Calculated properties

According to DFT (LDA), Ru4FeMnHf2 [I4/mmm, no. 139] has a DOS near EF (about ±0.2 eV) of 0.846 states/eV per atom, a DOS spin polarization near EF of 4.18 % and a maximum atom-resolved spin moment of 2.950 μ_B.